## Li3Ga2AlS5O (Cm)
DFT-PBEsol results
energy of mixing from Li3Ga2AlO6 and Li3Ga2AlS6 in the C2/m structure: 73.88 meV/atom